Calculated properties

When ordered In0.5Ga0.25Al0.25N (Cm) is calculated with DFT-PBE, the cell volume per atom is 13.5 Å^3/atom.